Zr$_{3}$NbO in Pm$\bar{3}$m, cubic was studied in r2SCAN, where its magnetization M equals 0.00 μB per atom.
Sc2TeS2 in Immm was studied in evGW0 from r²SCAN, where its E$_{g}$^dir (evGW₀) equals 2.68 eV.